DFT results

rev-vdW-DF2 gives a single Ir adatom on monolayer MoS2 under 1.5% of biaxial tension (remark: the same calculation in r2SCAN+rVV10 missed its lab check on barriers) an adatom migration barrier for hopping in the most favorable direction of 0.959 eV.

PBEsol gives a single Ge adatom on Ge(100)-(2×1), with one H on each dimer atom (remark: the same calculation in r2SCAN+rVV10 missed its lab check on barriers) an adatom migration barrier for hopping in the most favorable direction of 0.868 eV and a ΔE_hop, second easiest direction of 1.127 eV.

rev-vdW-DF2 gives a single V atom adsorbed on monolayer MoSe2 (remark: the same calculation in r2SCAN+rVV10 missed its lab check on barriers; a closer site of lower spin may have been missed) an adatom migration barrier for hopping in the most favorable direction of 0.610 eV.

r2SCAN+rVV10 predicts that a single W adatom on Cu(111) with 0.25 ML Ge substituted into the top layer (remark: not checked against measurements; the adatom is metastable, as it's lower once it enters or rearranges the surface; functionals disagree on its spin; the added element's arrangement is assumed) has an adatom migration barrier for hopping in the most favorable direction of 0.089 eV and an activation barrier for atomic exchange between the adatom and the surface layer of 0.151 eV.

HSE06//r2SCAN+rVV10 predicts that a single Zn adatom on bare GaAs(110) (remark: the same calculation in r2SCAN+rVV10 missed its lab check on barriers) has an adatom migration barrier for hopping in the most favorable direction of 0.597 eV and a ΔE_hop, second easiest direction of 0.605 eV.

PBEsol predicts that an isolated V adatom on Al(111) (remark: the same calculation in r2SCAN+rVV10 missed its lab check on barriers) has an adatom migration barrier for hopping in the most favorable direction of 0.110 eV.

r2SCAN+rVV10 predicts that an isolated Fe atom on TiN(111) capped with a complete layer of O on the lattice sites of the next N layer (remark: this method missed its lab check on barriers; an idealized termination) has an adatom migration barrier for hopping in the most favorable direction of 0.525 eV.

RPBE gives an isolated Mn adatom on Ta(110) under 3% biaxial compressive strain (remark: not checked against measurements) an adatom migration barrier for hopping in the most favorable direction of 0.274 eV.

rev-vdW-DF2 gives a single Pb adatom on H-terminated Si(111) (one H per surface Si atom) (remark: the same calculation in r2SCAN+rVV10 missed its lab check on barriers; it has partly or wholly broken a bond of the surface; assumes that the spin changes freely along the path) an adatom migration barrier for hopping in the most favorable direction of 0.695 eV.

r2SCAN+rVV10 predicts that an isolated P adatom on Zn(0001) (remark: this method missed its lab check on barriers) has an adatom migration barrier for hopping in the most favorable direction of 0.287 eV.

PBEsol predicts that an isolated Pt adatom on Pd(100) (remark: the same calculation in r2SCAN+rVV10 missed its lab check on barriers) has an adatom migration barrier for hopping in the most favorable direction of 1.096 eV and an activation barrier for atomic exchange between the adatom and the surface layer of 0.677 eV.

PBEsol gives one Al adatom on strained W(110) (ε_xx = ε_yy = +1.5%) (remark: not checked against measurements) an adatom migration barrier for hopping in the most favorable direction of 0.567 eV.

r2SCAN+rVV10 gives a single sulfur adatom on bare WC(0001) ending in W (remark: this method missed its lab check on barriers) an adatom migration barrier for hopping in the most favorable direction of 0.850 eV.

r2SCAN+rVV10 gives a single Y adatom on Au(111) (remark: this method missed its lab check on barriers) an adatom migration barrier for hopping in the most favorable direction of 0.072 eV and an activation barrier for atomic exchange between the adatom and the surface layer of 0.346 eV.

rev-vdW-DF2 gives a single Hf adatom on monolayer MoTe2 (remark: the same calculation in r2SCAN+rVV10 missed its lab check on barriers; the adatom is metastable, as it's lower once it enters or rearranges the surface; assumes that the spin changes freely along the path) an adatom migration barrier for hopping in the most favorable direction of 0.648 eV.

PBEsol predicts that one Ni adatom on graphene stretched biaxially by 3% (remark: the same calculation in r2SCAN+rVV10 missed its lab check on barriers) has an adatom migration barrier for hopping in the most favorable direction of 0.457 eV.

PBEsol predicts that a single In adatom on uncoated AlN(10-10) (remark: the same calculation in r2SCAN+rVV10 missed its lab check on barriers) has an adatom migration barrier for hopping in the most favorable direction of 0.081 eV and a ΔE_hop, second easiest direction of 0.795 eV.

PBEsol predicts that an isolated In adatom on Mo(211) (remark: the same calculation in r2SCAN+rVV10 missed its lab check on barriers) has an adatom migration barrier for hopping in the most favorable direction of 0.273 eV, a ΔE_hop, second easiest direction of 1.330 eV and an activation barrier for atomic exchange between the adatom and the surface layer of 1.648 eV.

RPBE gives a single Si adatom on Os(0001) (remark: the same calculation in r2SCAN+rVV10 missed its lab check on barriers) an adatom migration barrier for hopping in the most favorable direction of 0.375 eV.

RPBE predicts that a single W adatom on Ru(0001) with 0.25 ML Mo substituted into the top layer (remark: not checked against measurements; the added element's arrangement is assumed) has an adatom migration barrier for hopping in the most favorable direction of 1.032 eV.

r2SCAN+rVV10 predicts that a single Ag adatom on monolayer 1T-ZrS2 (remark: this method missed its lab check on barriers; may depend on the cell and k-mesh) has an adatom migration barrier for hopping in the most favorable direction of 0.170 eV.

r2SCAN+rVV10 gives a single Sn adatom on bare ZrN(100) (remark: this method missed its lab check on barriers; the program warned about an electronic state) an adatom migration barrier for hopping in the most favorable direction of 1.468 eV.

r2SCAN+rVV10 gives an isolated H adatom on Ag(100) (remark: this method missed its lab check on barriers) an adatom migration barrier for hopping in the most favorable direction of 0.062 eV.

r2SCAN+rVV10 predicts that an isolated N adatom on Ir(110) (remark: this method missed its lab check on barriers; the program warned about an electronic state; the slab's magnetism may be an artefact) has an adatom migration barrier for hopping in the most favorable direction of 1.082 eV and a ΔE_hop, second easiest direction of 1.262 eV.